{"formula": "α-SeO2(100) covered by rhombohedral RbLuO2(10-11)", "xc": "r2SCAN+rVV10", "interface separation energy [J m⁻²]": 0.73, "minimum interfacial distance [Å]": 1.72, "interface dipole Δ [eV]": -4.11}
{"formula": "Cd(0001)/Mo2N(001)", "xc": "r2SCAN+rVV10", "work of interfacial separation per unit area [J m⁻²]": 1.75, "metal–substrate work of adhesion Wa (not exceeding 2σ_metal) [J m⁻²]": 0.92, "equilibrium contact angle [deg]": 0, "interfacial spacing d [Å]": 2.44}
{"formula": "monoclinic Ta2O5(110) covered by cubic LiBr(100)", "xc": "r2SCAN+rVV10", "interface separation energy [J m⁻²]": 0.67, "minimum interfacial distance [Å]": 1.95, "interface dipole Δ [eV]": 0.46}
{"formula": "I41md TaP(103) on Cmmm Nb5B6(010)", "xc": "r2SCAN+rVV10", "interface separation energy [J m⁻²]": 4.53, "minimum interfacial distance [Å]": 2.41, "work function difference (TaP minus Nb5B6) [eV]": 0.89}
{"formula": "orthorhombic LaYO3(110) covered by hexagonal GdInO3(11-20)", "xc": "r2SCAN+rVV10", "interface separation energy [J m⁻²]": 1.27, "minimum interfacial distance [Å]": 2.17, "interface dipole Δ [eV]": 1.68}
{"formula": "Pa-3 RuS2(100) on R-3m NaLuS2(10-14)", "xc": "r2SCAN+rVV10", "interface separation energy [J m⁻²]": 1.13, "minimum interfacial distance [Å]": 2.62, "interface dipole Δ [eV]": 0.95}
{"formula": "cubic SrTiO3(110) covered by orthorhombic Sn2S3(101)", "xc": "r2SCAN+rVV10", "interface separation energy [J m⁻²]": 0.25, "minimum interfacial distance [Å]": 2.80, "interface dipole Δ [eV]": -0.42}
{"formula": "orthorhombic SrN6(011) covered by monoclinic HfTe3(001)", "xc": "r2SCAN+rVV10", "remark": "this method failed a lab check: work of separation", "interface separation energy [J m⁻²]": 0.26}
{"formula": "cubic LuMg(111) covered by hexagonal SrPd5(0001)", "xc": "r2SCAN+rVV10", "interface separation energy [J m⁻²]": 5.67, "minimum interfacial distance [Å]": 2.64, "work function difference (SrPd5 minus LuMg) [eV]": 2.17}
{"formula": "tetragonal CuAlS2(101) covered by trigonal SrMg2N2(0001)", "xc": "r2SCAN+rVV10", "interface separation energy [J m⁻²]": 1.38, "minimum interfacial distance [Å]": 1.79, "interface dipole Δ [eV]": -2.57}
{"formula": "CuPd(110)/corundum-structured In2O3(11−20)", "xc": "r2SCAN+rVV10", "remark": "this method failed a lab check: a work of adhesion's change between two substrates", "work of interfacial separation per unit area [J m⁻²]": 1.58, "metal–substrate work of adhesion Wa (not exceeding 2σ_metal) [J m⁻²]": 1.58, "equilibrium contact angle [deg]": 101}
{"formula": "Pm-3m TmMg(110) on F-43m TmNiSb(110)", "xc": "r2SCAN+rVV10", "remark": "this method failed a lab check: work of separation", "interface separation energy [J m⁻²]": 2.10}
{"formula": "pyrite-type PtAs2(110) covered by orthorhombic LaInO3(001)", "xc": "r2SCAN+rVV10", "interface separation energy [J m⁻²]": 1.40, "minimum interfacial distance [Å]": 2.13, "interface dipole Δ [eV]": -0.74}
{"formula": "cubic ZnSe(100) covered by layered perovskite Ca3Ti2O7(100)", "xc": "r2SCAN+rVV10", "interface separation energy [J m⁻²]": 1.07, "minimum interfacial distance [Å]": 1.92, "interface dipole Δ [eV]": -2.15}
{"formula": "orthorhombic Sn2S3(001) covered by trigonal Te(10-10)", "xc": "r2SCAN+rVV10", "interface separation energy [J m⁻²]": 0.21, "minimum interfacial distance [Å]": 3.21, "interface dipole Δ [eV]": -0.14}
{"formula": "hexagonal Ta2GaC(0001) covered by hexagonal HfB2(0001)", "xc": "r2SCAN+rVV10", "interface separation energy [J m⁻²]": 7.91, "minimum interfacial distance [Å]": 2.44, "work function difference (HfB2 minus Ta2GaC) [eV]": 1.19}
{"formula": "tetragonal AlInAs2(100) [zincblende (110)] covered by cubic TiRu(110)", "xc": "r2SCAN+rVV10", "remark": "this method failed a lab check: work of separation", "interface separation energy [J m⁻²]": 2.72}
{"formula": "Pm-3m TiRe(111) on Fd-3m LaNi2(111)", "xc": "r2SCAN+rVV10", "interface separation energy [J m⁻²]": 3.49, "minimum interfacial distance [Å]": 2.38, "work function difference (TiRe minus LaNi2) [eV]": 1.53}
{"formula": "Ir(001)/Ti-ended CaTiO3(010)", "xc": "r2SCAN+rVV10", "remark": "this method failed a lab check: a work of adhesion's change between two substrates", "work of interfacial separation per unit area [J m⁻²]": 2.31, "metal–substrate work of adhesion Wa (not exceeding 2σ_metal) [J m⁻²]": 2.31, "equilibrium contact angle [deg]": 110}
{"formula": "tetragonal InGaP2(100) [zincblende (110)] covered by cubic ScAl3(110)", "xc": "r2SCAN+rVV10", "remark": "this method failed a lab check: work of separation", "interface separation energy [J m⁻²]": 1.91}
{"formula": "sulvanite-type Cu3TaTe4(100) covered by cubic GeTe(100)", "xc": "r2SCAN+rVV10", "interface separation energy [J m⁻²]": 0.71, "minimum interfacial distance [Å]": 2.67, "interface dipole Δ [eV]": 0.49}
{"formula": "CuPd(110) on La2SiO5(−101) (X1 oxyorthosilicate structure)", "xc": "r2SCAN+rVV10", "remark": "this method failed a lab check: a work of adhesion's change between two substrates", "work of interfacial separation per unit area [J m⁻²]": 1.16, "metal–substrate work of adhesion Wa (not exceeding 2σ_metal) [J m⁻²]": 1.16, "equilibrium contact angle [deg]": 114}
{"formula": "cubic YH2(111) covered by orthorhombic NiSi(011)", "xc": "r2SCAN+rVV10", "interface separation energy [J m⁻²]": 2.21, "minimum interfacial distance [Å]": 1.77, "work function difference (NiSi minus YH2) [eV]": 1.99}
{"formula": "trigonal Ni2In3(10-10) covered by tetragonal Zr2Ni(110)", "xc": "r2SCAN+rVV10", "interface separation energy [J m⁻²]": 3.73, "minimum interfacial distance [Å]": 2.55, "work function difference (Zr2Ni minus Ni2In3) [eV]": -0.84}
{"formula": "tetragonal Pb2ZrTiO6(100) [perovskite (110)] covered by hexagonal SrCuAs(10-12)", "xc": "r2SCAN+rVV10", "interface separation energy [J m⁻²]": 1.58, "minimum interfacial distance [Å]": 2.12, "interface dipole Δ [eV]": -0.29}
{"formula": "P63/mmc Ta2AlC(0001) on P-4m2 Si3Ge(112) [diamond structure (110)]", "xc": "r2SCAN+rVV10", "remark": "this method failed a lab check: work of separation", "interface separation energy [J m⁻²]": 4.12}
{"formula": "rhombohedral Bi(01-12) covered by hexagonal Hf(0001)", "xc": "r2SCAN+rVV10", "interface separation energy [J m⁻²]": 2.50, "minimum interfacial distance [Å]": 3.03, "work function difference (Hf minus Bi) [eV]": 0.58}
{"formula": "BL Sr2CoO2Br2", "xc": "r2SCAN+rVV10", "separation work [J m⁻²]": 0.347, "interlayer sliding stiffness [GPa/nm]": 42.7, "z_min(upper-layer nuclei) − z_max(lower-layer nuclei) [Å]": 2.415}
{"formula": "P4/mmm CoPt(001) on Fm-3m Au(100)", "xc": "r2SCAN+rVV10", "interface separation energy [J m⁻²]": 3.54, "minimum interfacial distance [Å]": 2.55, "work function difference (CoPt minus Au) [eV]": -0.59}
{"formula": "orthorhombic KAs(001) covered by tetragonal Nb3B2(100)", "xc": "r2SCAN+rVV10", "remark": "this method failed a lab check: work of separation", "interface separation energy [J m⁻²]": 2.08}
{"formula": "SiO2(001) [I-42d] covered by orthorhombic ScAlN2(010) [wurtzite (10-10)]", "xc": "r2SCAN+rVV10", "interface separation energy [J m⁻²]": 1.90, "minimum interfacial distance [Å]": 1.72, "interface dipole Δ [eV]": -3.26}
{"formula": "CsCl-type TiTc(111) covered by trigonal Co2AlSi2(0001)", "xc": "r2SCAN+rVV10", "interface separation energy [J m⁻²]": 4.54, "minimum interfacial distance [Å]": 2.40, "work function difference (Co2AlSi2 minus TiTc) [eV]": 0.73}